Relaxed structures from a DFT study of these cases:
- O on N's site with added H near the interface of Al2O3 on GaN(0001)
- O on N's site near the interface of Al2O3 on GaN(0001)

They can include metastable forms and reference structures, such as a clean host or a free molecule. Learned potentials proposed many of the starting structures, and made any amorphous part.

A periodic cell (Al52Ga75H5N74O80, charge +2), relaxed in r2SCAN:
286
Lattice="11.4785 0 0 -0.4415 11.47 0 -0.3313 -0.3754 23.6772" pbc="T T T"
N 2.541 3.987 0.04
N 7.864 5.492 0.034
N 0.794 10.111 0.017
N 8.736 2.456 0.101
N 10.931 4.779 0.07
N 4.773 6.248 0.129
N 6.961 8.553 0.147
N 3.919 9.391 0.149
N 6.544 0.18 0.22
N 0.337 1.695 0.181
N 1.688 7.066 0.331
N 10.023 7.833 0.276
N 9.154 10.89 0.281
Ga 5.163 1.485 0.657
Ga 2.164 2.184 0.678
Ga 10.463 3.006 0.742
Ga 7.353 3.734 0.659
Ga 4.319 4.46 0.72
Ga 1.2 5.157 0.697
Ga 3.583 7.602 0.713
Ga 2.55 10.634 0.718
Ga 8.3 0.736 0.839
Ga 9.574 5.997 0.776
Ga 6.572 6.745 0.752
Ga 0.279 8.422 0.759
Ga 5.682 9.844 0.803
Ga 10.958 11.355 0.784
Ga 8.672 9.093 0.875
N 5.185 1.442 2.656
N 2.112 2.205 2.662
N 10.505 2.978 2.707
N 7.397 3.729 2.668
N 4.303 4.492 2.697
N 1.223 5.236 2.696
N 9.619 6.015 2.741
N 6.535 6.785 2.722
Ga 1.711 7.046 2.689
N 3.495 7.579 2.694
N 0.348 8.339 2.746
N 5.652 9.859 2.749
N 2.54 10.619 2.695
N 10.958 11.372 2.735
N 8.291 0.692 2.77
N 8.73 9.089 2.805
Ga 3.436 0.94 3.328
Ga 0.353 1.701 3.346
Ga 5.643 3.212 3.319
Ga 2.561 3.967 3.344
Ga 7.842 5.493 3.347
Ga 4.781 6.256 3.335
Ga 3.878 9.379 3.348
Ga 6.511 0.192 3.356
Ga 8.725 2.485 3.357
Ga 10.929 4.746 3.372
Ga 10.046 7.794 3.38
Ga 6.955 8.569 3.39
Ga 0.804 10.126 3.395
Ga 9.178 10.887 3.391
H 1.372 7 4.674
N 6.513 0.183 5.307
N 3.421 0.927 5.293
N 0.345 1.7 5.309
N 8.732 2.468 5.316
N 5.634 3.227 5.284
N 2.534 3.988 5.312
N 10.942 4.755 5.333
N 7.851 5.514 5.304
N 4.744 6.284 5.294
N 10.064 7.802 5.338
N 6.953 8.582 5.336
N 3.85 9.353 5.304
N 0.781 10.102 5.344
N 9.182 10.878 5.342
O 1.613 7.031 5.609
Ga 5.184 1.448 5.949
Ga 4.316 4.489 5.939
Ga 11.374 -0.059 6
Ga 8.282 0.681 5.964
Ga 2.107 2.175 5.98
Ga 10.485 2.945 5.984
Ga 7.4 3.733 5.953
Ga 9.599 6.018 5.987
Ga 6.544 6.787 5.952
Ga 3.585 7.611 6.014
Ga 8.715 9.1 5.978
Ga 5.642 9.884 5.96
Ga 2.542 10.635 5.991
Ga 1.173 5.063 6.107
Ga 0.189 8.467 6.116
N -0.078 -0.097 7.949
N 8.288 0.663 7.911
N 5.169 1.447 7.89
N 2.092 2.198 7.934
N 10.513 2.951 7.938
N 7.41 3.736 7.897
N 4.305 4.508 7.872
N 9.602 6.018 7.926
N 6.531 6.809 7.889
N 3.415 7.568 7.906
N 8.759 9.085 7.921
N 5.621 9.875 7.899
N 2.524 10.624 7.928
N 1.208 5.244 8.002
N 0.33 8.32 7.993
Ga 5.635 3.226 8.513
Ga 4.771 6.285 8.515
Ga 6.968 8.614 8.527
Ga 6.506 0.201 8.562
Ga 3.422 0.93 8.597
Ga 0.342 1.669 8.646
Ga 8.729 2.444 8.552
Ga 2.584 3.957 8.585
Ga 10.874 4.736 8.624
Ga 7.831 5.52 8.572
Ga 1.668 7.053 8.609
Ga 10.034 7.779 8.633
Ga 3.859 9.373 8.567
Ga 9.187 10.877 8.592
Ga 0.787 10.105 8.661
N 5.629 3.252 10.43
N 4.776 6.319 10.421
N 6.984 8.663 10.45
N 6.482 0.247 10.501
N 3.395 0.922 10.542
N 8.737 2.448 10.481
N 2.6 3.971 10.524
N 7.809 5.531 10.524
N 3.848 9.372 10.489
N 9.214 10.884 10.531
N 0.342 1.634 10.631
N 10.868 4.74 10.575
N 1.692 7.027 10.567
N 10.06 7.75 10.563
N 0.797 10.021 10.601
Ga 1.221 5.212 11.025
Ga 7.389 3.714 11.06
Ga 4.38 4.552 11.089
Ga 6.509 6.867 11.088
Ga 3.488 7.586 11.107
Ga 8.763 9.113 11.117
Ga 5.632 9.922 11.072
Ga 8.273 0.666 11.188
Ga 5.144 1.519 11.177
Ga 2.121 2.205 11.225
Ga 10.468 2.92 11.164
Ga 2.537 10.613 11.23
Ga 9.525 6.016 11.302
Ga 0.332 8.237 11.279
Ga -0.519 11.274 11.324
H 8.302 0.601 12.718
O 1.104 5.036 12.847
O 6.589 7.393 12.842
O 4.782 1.947 12.941
O 7.317 3.365 12.876
O 4.789 4.786 12.915
O 3.886 7.507 12.897
O 9.076 8.97 12.937
O 5.336 10 12.88
O 1.826 2.455 13.052
O 10.39 3.006 13.088
O 9.029 6.131 13.143
O -0.251 10.721 13.11
O 2.556 10.838 13.1
O 0.226 7.857 13.169
Al 5.604 3.311 13.749
Al 8.144 7.678 13.683
Al 0.503 3.599 13.803
Al 5.3 8.388 13.818
Al 8.722 2.905 13.899
Al 4.038 6.064 13.927
Al 4.168 10.9 13.943
Al 0.844 6.387 13.953
Al 10.571 9.212 14.091
Al 1.135 11.145 14.328
Al 2.839 2.407 14.531
O 8.652 1.329 14.752
O -0.289 5.236 14.83
O 2.437 6.196 14.763
Al 9.342 5.735 14.92
O 6.966 8.626 14.864
O 5.534 0.48 15.009
O 4.114 3.612 14.988
O 4.253 9.426 14.973
O 5.086 6.86 15.072
O 9.645 7.624 15.108
O 3.044 0.749 15.219
O 0.423 0.785 15.204
O 6.651 2.984 15.226
O 8.976 4.02 15.194
O 0.711 9.618 15.235
O 9.444 10.253 15.235
Al 10.146 0.513 15.383
O 1.358 3.156 15.363
Al 7.023 1.178 15.592
O 7.539 5.952 15.662
Al 7.958 9.649 15.953
Al 6.504 7.323 16.137
Al 7.457 4.23 16.289
Al 4.498 0.849 16.495
Al 2.436 6.508 16.505
Al 0.623 2.002 16.645
Al -0.138 5.094 16.631
O 7.247 11.102 16.564
Al 4.335 3.973 16.719
Al 4.08 9.17 16.661
O 10.319 1.493 16.838
O 0.747 6.554 16.861
O 2.607 8.224 16.859
Al 0.975 9.069 16.886
O 9.745 5.828 16.983
Al 9.615 7.613 17.021
O 7.969 8.28 17.096
O 6.14 1.453 17.208
O 3.802 2.377 17.266
O 5.91 4.54 17.359
O 3.215 5.219 17.425
O 5.329 8.063 17.358
O 10.762 8.901 17.438
O 0.037 3.604 17.529
O 3.979 10.762 17.461
O 8.489 3.831 17.782
Al 9.515 2.455 18.041
Al 7.127 0.372 18.079
O 1.505 1.425 18.139
O 1.553 9.854 18.469
Al 9.056 5.365 18.705
O 8.476 1.18 18.771
Al 3.284 2.318 18.95
O 9.697 7.218 19.025
Al 5.07 7.681 19.067
Al 10.269 9.315 19.108
Al 1.53 -0.018 19.195
Al 5.887 4.636 19.181
O 5.901 10.793 19.252
O -0.631 11.03 19.299
Al 0.309 3.455 19.378
O 2.14 3.677 19.391
Al 2.916 5.329 19.365
O 4.641 6.015 19.444
O 1.655 6.646 19.448
O 8.684 10.126 19.375
Al 4.089 10.662 19.35
O 10.543 2.203 19.496
O 10.68 4.944 19.529
O 3.746 8.816 19.455
O 3.388 0.606 19.593
Al 1.937 8.45 19.642
Al 9.858 0.502 19.679
O 4.807 3.266 19.656
O 7.521 5.218 19.701
Al -0.2 6.675 19.829
O 6.498 8.095 19.941
Al 7.109 9.69 19.863
O 0.108 8.519 20.084
O 1.579 -0.276 21.131
O 6.719 2.046 21.343
O 0.528 3.587 21.314
O 3.025 5.153 21.302
O 3.985 10.639 21.317
O 9.329 0.632 21.417
O 3.42 2.279 21.549
Al 5.239 2.922 21.523
O 5.807 4.747 21.525
O 2.032 8.644 21.475
O 8.934 3.847 21.565
Al 7.592 5.125 21.626
O 10.806 6.339 21.581
O 7.233 9.759 21.639
Al 3.167 0.46 21.654
O 8.013 6.912 21.726
O 4.832 7.641 21.746
Al 0.468 9.599 21.731
Al 2.239 3.629 21.804
Al 10.588 4.517 21.827
O 10.022 9.265 21.75
Al 8.337 2.122 21.882
Al 4.489 5.888 21.927
Al 6.63 8.069 21.875
Al 3.671 9.013 21.956
Al 9.615 7.529 22.117
Al 8.758 10.48 22.132
H -0.017 1.297 22.836
H 6.25 -0.219 22.875
H 1.342 6.726 22.983
N 3.096 0.51 23.643
N 5.264 2.86 23.647

A periodic cell (Al52Ga75H5N74O80, charge +2), relaxed in r2SCAN:
286
Lattice="11.4785 0 0 -0.4415 11.47 0 -0.3313 -0.3754 23.6772" pbc="T T T"
N 7.857 5.487 0.029
N 0.803 10.089 0.026
N 8.742 2.451 0.106
N 2.533 3.997 0.062
N 10.962 4.769 0.092
N 6.542 0.168 0.227
N 0.342 1.675 0.18
N 4.76 6.257 0.167
N 1.703 7.047 0.236
N 6.971 8.549 0.157
N 3.912 9.36 0.182
N 10.053 7.821 0.303
N 9.156 10.882 0.286
Ga 5.162 1.48 0.652
Ga 2.164 2.188 0.675
Ga 10.481 2.996 0.739
Ga 7.353 3.728 0.653
Ga 4.317 4.458 0.728
Ga 2.554 10.627 0.718
Ga 8.301 0.728 0.836
Ga 1.228 5.224 0.758
Ga 9.578 5.97 0.75
Ga 6.565 6.743 0.756
Ga 3.502 7.568 0.788
Ga 0.368 8.355 0.772
Ga 5.675 9.826 0.808
Ga 10.969 11.33 0.779
Ga 8.688 9.081 0.872
N 5.186 1.438 2.656
N 2.111 2.197 2.66
N 10.509 2.953 2.703
N 7.397 3.723 2.666
N 4.311 4.486 2.704
N 1.233 5.255 2.736
N 9.617 5.965 2.707
N 6.541 6.787 2.732
N 0.4 8.323 2.729
N 2.544 10.622 2.696
N 10.953 11.36 2.737
N 8.29 0.682 2.775
N 3.455 7.557 2.754
N 8.752 9.061 2.825
N 5.657 9.852 2.759
Ga 10.111 7.738 3.222
Ga 6.505 0.189 3.35
Ga 3.435 0.937 3.321
Ga 0.358 1.686 3.341
Ga 8.729 2.483 3.341
Ga 5.643 3.21 3.313
Ga 2.56 3.962 3.334
Ga 7.843 5.488 3.334
Ga 4.78 6.258 3.336
Ga 1.699 7.028 3.27
Ga 3.872 9.364 3.338
Ga 10.946 4.72 3.355
Ga 6.965 8.566 3.381
Ga 0.805 10.113 3.37
Ga 9.179 10.874 3.373
N 10.283 7.616 5.204
N 6.504 0.191 5.312
N 3.417 0.938 5.289
N 0.345 1.675 5.308
N 8.738 2.505 5.308
N 5.641 3.23 5.282
N 2.544 3.988 5.302
N 10.957 4.73 5.32
N 7.848 5.533 5.297
N 4.76 6.287 5.299
O 1.698 7.026 5.322
H 9.628 8.38 5.308
N 6.908 8.606 5.346
N 3.817 9.352 5.301
N 0.773 10.092 5.327
N 9.161 10.919 5.345
Ga 5.171 1.464 5.947
Ga 7.392 3.754 5.949
Ga 4.319 4.493 5.926
Ga 11.385 -0.083 6.007
Ga 8.25 0.768 5.962
Ga 2.1 2.192 5.969
Ga 10.511 2.941 5.978
Ga 1.212 5.168 6.007
Ga 9.604 5.949 5.971
Ga 6.534 6.791 5.964
Ga 3.516 7.578 5.968
Ga 0.392 8.357 6.012
Ga 5.545 9.907 5.959
Ga 2.525 10.65 5.974
Ga 8.36 9.445 6.184
N 8.281 0.676 7.911
N 5.164 1.455 7.888
N 2.087 2.204 7.925
N 10.512 2.955 7.932
N 7.406 3.748 7.895
N 4.307 4.513 7.862
N 1.211 5.268 7.938
N 9.596 6.026 7.902
N 6.529 6.819 7.897
N 3.41 7.572 7.882
N 0.344 8.308 7.921
N 5.614 9.885 7.901
N 2.516 10.632 7.913
N -0.086 -0.097 7.951
N 8.727 9.118 7.978
Ga 5.628 3.235 8.513
Ga 2.572 3.975 8.549
Ga 4.758 6.291 8.503
Ga 6.495 0.214 8.571
Ga 3.415 0.937 8.588
Ga 0.344 1.676 8.639
Ga 8.729 2.465 8.554
Ga 10.892 4.748 8.591
Ga 7.83 5.529 8.575
Ga 1.673 7.051 8.593
Ga 10.056 7.782 8.586
Ga 6.92 8.604 8.581
Ga 3.841 9.373 8.553
Ga 0.783 10.093 8.632
Ga 9.194 10.928 8.642
N 5.623 3.256 10.431
N 4.77 6.325 10.412
N 6.474 0.258 10.506
N 3.389 0.924 10.532
N 8.734 2.456 10.481
N 2.593 3.98 10.494
N 10.869 4.75 10.548
N 7.806 5.54 10.524
N 10.056 7.763 10.524
N 6.967 8.671 10.48
N 3.84 9.378 10.476
N 0.335 1.637 10.62
N 1.689 7.032 10.551
N 0.786 10.019 10.577
N 9.204 10.899 10.559
Ga 1.218 5.217 11.013
Ga 7.385 3.723 11.06
Ga 4.37 4.558 11.078
Ga 6.496 6.864 11.105
Ga 3.482 7.593 11.1
Ga 8.761 9.116 11.117
Ga 5.612 9.938 11.088
Ga 8.258 0.683 11.206
Ga 5.129 1.527 11.181
Ga 2.114 2.213 11.198
Ga 10.469 2.932 11.157
Ga 2.525 10.612 11.217
Ga 9.528 6.027 11.288
Ga 0.327 8.239 11.264
Ga -0.515 11.278 11.328
H 8.275 0.617 12.735
O 1.104 5.033 12.832
O 7.316 3.36 12.871
O 4.792 4.792 12.905
O 6.582 7.392 12.854
O 3.889 7.522 12.889
O 9.076 8.96 12.929
O 5.313 10.025 12.888
O 4.753 1.956 12.95
O 1.835 2.451 13.021
O 10.4 3.01 13.081
O 9.039 6.134 13.132
O 0.222 7.844 13.146
O -0.251 10.71 13.106
O 2.541 10.821 13.082
Al 8.142 7.674 13.688
Al 5.609 3.314 13.753
Al 0.525 3.59 13.796
Al 5.293 8.415 13.825
Al 8.728 2.909 13.898
Al 4.051 6.078 13.913
Al 0.852 6.384 13.942
Al 4.137 10.934 13.967
Al 10.569 9.198 14.093
Al 1.135 11.11 14.326
Al 2.882 2.379 14.479
O 2.449 6.192 14.743
O 8.676 1.334 14.752
O -0.266 5.235 14.834
Al 9.36 5.74 14.918
O 6.965 8.641 14.86
O 5.566 0.489 15.009
O 4.135 3.599 14.98
O 4.25 9.447 14.982
O 5.082 6.875 15.073
O 9.645 7.63 15.1
O 3.098 0.713 15.174
O 0.453 0.759 15.219
O 6.672 2.985 15.219
O 8.98 4.033 15.182
O 0.706 9.576 15.223
O 9.448 10.259 15.226
O 1.4 3.125 15.33
Al 10.17 0.516 15.388
Al 7.05 1.184 15.597
O 7.542 5.964 15.654
Al 7.964 9.658 15.949
Al 6.506 7.334 16.136
Al 7.462 4.239 16.281
Al 4.531 0.854 16.5
Al 2.464 6.52 16.482
Al 0.656 2.018 16.639
Al -0.112 5.138 16.64
O 7.266 11.11 16.572
Al 4.332 3.969 16.712
Al 4.094 9.187 16.672
O 10.343 1.532 16.82
O 0.757 6.635 16.809
O 2.639 8.226 16.852
Al 0.967 8.993 16.874
O 9.758 5.838 16.968
Al 9.605 7.619 17.029
O 7.965 8.288 17.09
O 6.165 1.465 17.212
O 3.813 2.369 17.262
O 5.912 4.538 17.348
O 3.204 5.215 17.404
O 5.344 8.075 17.36
O 10.747 8.91 17.434
O 0.109 3.638 17.507
O 4 10.776 17.473
O 8.501 3.84 17.77
Al 9.515 2.457 18.035
Al 7.137 0.372 18.087
O 1.529 1.421 18.134
O 1.546 9.83 18.455
Al 9.062 5.369 18.703
O 8.492 1.18 18.769
Al 3.284 2.311 18.947
O 9.689 7.215 19.015
Al 5.075 7.682 19.066
Al 10.28 9.328 19.107
Al 1.545 -0.032 19.181
Al 5.886 4.636 19.174
O 5.915 10.797 19.265
O -0.622 11.041 19.289
Al 0.324 3.475 19.368
O 2.155 3.68 19.384
Al 2.921 5.331 19.367
O 4.643 6.013 19.415
O 1.652 6.645 19.435
O 3.751 8.817 19.445
O 8.695 10.129 19.388
Al 4.104 10.657 19.369
O 10.559 2.218 19.476
O 10.696 4.956 19.489
O 3.398 0.598 19.603
Al 1.942 8.449 19.642
Al 9.875 0.514 19.684
O 4.815 3.263 19.654
O 7.524 5.21 19.701
Al -0.207 6.677 19.832
O 6.502 8.093 19.946
Al 7.12 9.686 19.87
O 0.105 8.515 20.086
O 1.583 -0.289 21.128
O 6.729 2.066 21.345
O 0.537 3.6 21.305
O 3.033 5.156 21.306
O 3.986 10.624 21.334
O 9.34 0.636 21.42
Al 5.239 2.93 21.521
O 5.799 4.76 21.533
O 2.038 8.636 21.471
O 3.418 2.283 21.554
O 8.951 3.852 21.574
Al 7.593 5.125 21.625
O 10.794 6.326 21.576
O 7.24 9.757 21.646
Al 3.167 0.456 21.655
O 8.023 6.912 21.735
Al 0.477 9.588 21.744
Al 2.24 3.638 21.828
O 4.837 7.636 21.754
O 10.029 9.26 21.763
Al 8.345 2.128 21.888
Al 10.606 4.511 21.866
Al 6.635 8.065 21.881
Al 4.481 5.891 21.971
Al 3.668 8.998 21.99
Al 9.627 7.525 22.142
Al 8.767 10.477 22.133
H -0.009 1.276 22.835
H 6.247 -0.236 22.882
H 1.383 6.69 22.892
N 3.096 0.507 23.643
N 5.264 2.857 23.648

A periodic cell (Al52Ga75H5N74O80, charge +1, net moment 1 μB), relaxed in r2SCAN:
286
Lattice="11.4785 0 0 -0.4415 11.47 0 -0.3313 -0.3754 23.6772" pbc="T T T"
N 7.866 5.505 0.038
N 0.794 10.112 0.019
N 8.743 2.47 0.106
N 2.526 4.018 0.082
N 10.958 4.799 0.122
N 6.965 8.562 0.145
N 6.543 0.189 0.22
N 0.338 1.705 0.182
N 4.759 6.269 0.154
N 3.913 9.387 0.168
N 1.688 7.079 0.26
N 10.038 7.841 0.279
N 9.155 10.899 0.276
Ga 5.162 1.497 0.663
Ga 2.16 2.204 0.693
Ga 7.356 3.747 0.666
Ga 4.315 4.477 0.743
Ga 2.548 10.642 0.723
Ga 8.304 0.745 0.838
Ga 10.475 3.021 0.76
Ga 1.224 5.248 0.791
Ga 9.578 6.013 0.794
Ga 6.563 6.758 0.76
Ga 3.511 7.595 0.768
Ga 0.327 8.39 0.786
Ga 5.679 9.846 0.805
Ga 10.963 11.357 0.78
Ga 8.683 9.097 0.873
N 5.188 1.455 2.659
N 2.11 2.216 2.669
N 10.507 2.989 2.716
N 7.397 3.739 2.673
N 4.303 4.5 2.714
N 6.537 6.795 2.727
N 3.476 7.593 2.716
N 0.339 8.374 2.731
N 5.664 9.874 2.745
N 2.544 10.636 2.696
N 10.95 11.396 2.727
N 8.294 0.704 2.767
N 1.236 5.3 2.77
N 9.621 6.024 2.753
N 8.727 9.101 2.801
Ga 1.695 7.118 3.177
Ga 3.437 0.951 3.33
Ga 5.643 3.226 3.329
Ga 4.772 6.277 3.334
Ga 3.891 9.392 3.346
Ga 6.516 0.203 3.355
Ga 0.351 1.713 3.353
Ga 8.727 2.494 3.361
Ga 2.552 3.98 3.365
Ga 10.94 4.757 3.393
Ga 7.845 5.504 3.354
Ga 10.057 7.812 3.367
Ga 6.96 8.578 3.391
Ga 0.796 10.151 3.381
Ga 9.18 10.896 3.387
O 1.795 7.56 5.131
N 6.527 0.199 5.306
N 3.44 0.921 5.292
N 0.339 1.702 5.317
N 8.717 2.455 5.319
N 5.638 3.234 5.294
N 2.55 3.906 5.325
N 10.893 4.691 5.348
N 7.855 5.516 5.311
N 4.745 6.287 5.297
N 10.082 7.798 5.327
N 6.968 8.582 5.338
N 3.917 9.411 5.303
N 0.779 10.177 5.332
N 9.182 10.876 5.341
H 1.559 6.58 5.529
Ga 5.192 1.453 5.948
Ga 4.301 4.489 5.94
Ga 6.545 6.786 5.947
Ga 11.37 -0.05 5.999
Ga 8.284 0.675 5.964
Ga 2.111 2.135 5.987
Ga 10.462 2.916 5.995
Ga 7.402 3.735 5.955
Ga 9.617 6.011 5.982
Ga 3.605 7.663 5.973
Ga 0.246 8.486 6.017
Ga 8.736 9.089 5.969
Ga 5.673 9.903 5.959
Ga 2.559 10.636 5.974
Ga 1.151 4.966 6.125
N 8.288 0.648 7.914
N 5.173 1.436 7.894
N 2.094 2.166 7.945
N 7.413 3.725 7.904
N 4.303 4.493 7.878
N 9.605 6.001 7.925
N 6.532 6.799 7.888
N 3.414 7.555 7.875
N 0.352 8.292 7.921
N 8.768 9.071 7.916
N 5.631 9.866 7.903
N 2.534 10.608 7.918
N -0.077 -0.115 7.952
N 10.505 2.921 7.953
N 1.194 5.175 8.052
Ga 5.636 3.218 8.512
Ga 4.766 6.276 8.497
Ga 6.976 8.602 8.519
Ga 6.508 0.189 8.564
Ga 3.428 0.908 8.597
Ga 8.724 2.427 8.559
Ga 2.59 3.923 8.596
Ga 10.862 4.709 8.636
Ga 7.833 5.513 8.567
Ga 1.668 7.011 8.562
Ga 10.058 7.766 8.596
Ga 3.863 9.354 8.55
Ga 0.796 10.074 8.627
Ga 9.19 10.862 8.585
Ga 0.344 1.647 8.652
N 5.632 3.24 10.433
N 4.774 6.306 10.41
N 6.987 8.652 10.445
N 6.483 0.234 10.504
N 3.4 0.905 10.545
N 8.735 2.431 10.492
N 2.608 3.948 10.538
N 7.808 5.522 10.524
N 1.692 7.008 10.54
N 10.069 7.737 10.539
N 3.85 9.355 10.479
N 9.215 10.87 10.526
N 0.345 1.618 10.64
N 10.86 4.722 10.59
N 0.8 10 10.579
Ga 1.221 5.194 11.011
Ga 7.391 3.705 11.059
Ga 4.383 4.542 11.087
Ga 6.505 6.858 11.078
Ga 3.482 7.569 11.091
Ga 8.771 9.095 11.097
Ga 5.631 9.908 11.067
Ga 8.274 0.647 11.19
Ga 5.147 1.507 11.178
Ga 2.125 2.186 11.231
Ga 10.468 2.902 11.17
Ga 2.538 10.593 11.217
Ga 9.525 6.008 11.295
Ga 0.339 8.217 11.256
Ga -0.515 11.252 11.307
H 8.303 0.575 12.722
O 1.111 5.023 12.842
O 6.577 7.388 12.835
O 4.787 1.936 12.945
O 7.318 3.36 12.878
O 4.788 4.78 12.918
O 3.873 7.498 12.888
O 9.074 8.954 12.921
O 5.323 9.995 12.876
O 1.829 2.44 13.059
O 10.394 2.993 13.097
O 9.024 6.128 13.14
O -0.25 10.701 13.096
O 2.552 10.831 13.091
O 0.228 7.844 13.155
Al 5.605 3.306 13.75
Al 8.133 7.672 13.67
Al 0.508 3.589 13.803
Al 5.287 8.384 13.811
Al 8.724 2.903 13.9
Al 4.029 6.06 13.924
Al 0.844 6.375 13.942
Al 4.16 10.902 13.944
Al 10.567 9.195 14.077
Al 1.13 11.136 14.309
Al 2.842 2.399 14.537
O 8.653 1.329 14.752
O -0.287 5.232 14.827
O 2.43 6.195 14.766
Al 9.341 5.738 14.92
O 6.962 8.625 14.854
O 5.54 0.473 15.011
O 4.117 3.604 14.991
O 4.244 9.424 14.973
O 5.081 6.862 15.063
O 9.653 7.627 15.101
O 3.052 0.738 15.215
O 0.42 0.78 15.182
O 6.653 2.981 15.228
O 8.978 4.02 15.192
O 0.71 9.618 15.228
O 9.439 10.246 15.216
Al 10.145 0.502 15.373
O 1.36 3.147 15.368
Al 7.026 1.175 15.594
O 7.53 5.949 15.649
Al 7.956 9.646 15.945
Al 6.5 7.322 16.129
Al 7.46 4.228 16.291
Al 4.504 0.845 16.5
Al 2.423 6.5 16.512
Al 0.622 1.98 16.639
Al -0.156 5.073 16.634
O 7.255 11.1 16.565
Al 4.342 3.971 16.721
Al 4.07 9.166 16.663
O 10.324 1.45 16.842
O 0.744 6.511 16.896
O 2.589 8.223 16.854
Al 0.976 9.1 16.889
O 9.731 5.832 16.962
Al 9.621 7.618 17.021
O 7.969 8.276 17.083
O 6.146 1.448 17.209
O 3.811 2.375 17.269
O 5.919 4.536 17.363
O 3.227 5.22 17.418
O 5.326 8.062 17.351
O 10.766 8.911 17.434
O -0.012 3.565 17.513
O 3.977 10.761 17.462
O 8.499 3.829 17.777
Al 9.556 2.468 18.029
Al 7.145 0.379 18.083
O 1.512 1.407 18.12
O 1.556 9.865 18.472
Al 9.058 5.369 18.697
O 8.49 1.2 18.764
Al 3.286 2.327 18.954
O 9.696 7.231 19.007
Al 5.07 7.686 19.064
Al 10.267 9.315 19.113
Al 1.53 -0.012 19.203
Al 5.889 4.644 19.19
O 5.905 10.806 19.254
O -0.632 11.031 19.307
Al 0.306 3.477 19.387
O 2.13 3.686 19.354
Al 2.924 5.329 19.371
O 4.646 6.02 19.43
O 3.748 8.824 19.436
O 8.679 10.133 19.358
Al 4.091 10.668 19.357
O 10.561 2.206 19.505
O 10.702 4.967 19.462
O 1.671 6.652 19.457
O 3.393 0.618 19.6
Al 1.942 8.456 19.645
Al 9.86 0.511 19.678
O 4.801 3.279 19.663
O 7.53 5.216 19.703
Al -0.195 6.677 19.815
O 6.498 8.101 19.936
Al 7.109 9.695 19.862
O 0.112 8.516 20.077
O 1.579 -0.265 21.133
O 6.728 2.09 21.345
O 0.534 3.627 21.317
O 3.038 5.148 21.304
O 3.981 10.641 21.322
O 9.323 0.639 21.413
Al 5.236 2.946 21.54
O 5.806 4.773 21.53
O 2.037 8.661 21.469
O 3.406 2.299 21.559
O 8.961 3.866 21.581
Al 7.601 5.136 21.637
O 10.79 6.332 21.562
O 7.236 9.766 21.634
Al 3.165 0.473 21.665
O 8.017 6.924 21.722
O 4.83 7.65 21.742
O 10.022 9.271 21.737
Al 0.472 9.606 21.745
Al 8.346 2.141 21.89
Al 2.233 3.652 21.861
Al 10.607 4.53 21.905
Al 6.63 8.076 21.879
Al 4.482 5.902 21.962
Al 3.668 9.018 21.985
Al 9.623 7.534 22.127
Al 8.76 10.486 22.132
H -0.014 1.312 22.837
H 6.246 -0.209 22.876
H 1.348 6.715 22.915
N 3.094 0.526 23.648
N 5.262 2.877 23.651
